First-principles data

r²SCAN+rVV10 predicts that LaBi$_2$Sb$_2$ (No. 63) has a N(E$_F$) with SOC of 0.42 per eV per atom.

r²SCAN+U predicts that Ag5Mn2F12 (C2/m) has a number of electrons in occupied 4d states per Ag atom of 9.8, an occupied Ag 4d band centre relative to the VBM of -1.46 eV, a number of electrons in occupied 3d states per Mn atom of 4.8, an occupied Mn 3d band centre relative to the VBM of -4.60 eV, a number of electrons in occupied 2p states per F atom of 5.7 and an occupied F 2p band centre relative to the VBM of -4.59 eV.

DFT (r2SCAN) gives Ba4LaNb3O12 (Fmm2) a number of electrons in occupied 4d states per Nb atom of 2.8, a niobium 4d band centre (filled states only, Fermi level at zero) of -5.70 eV, a number of electrons in occupied 2p states per O atom of 5.0 and an oxygen 2p band centre (filled states only, Fermi level at zero) of -5.26 eV.

DFT (r2SCAN) gives La$_3$Cu$_4$Ge$_2$ (No. 12) a ⟨V$_{Bader}$⟩(La) of 22.5 Å³, a ⟨V$_{Bader}$⟩(Cu) of 19.1 Å³ and a ⟨V$_{Bader}$⟩(Ge) of 25.5 Å³.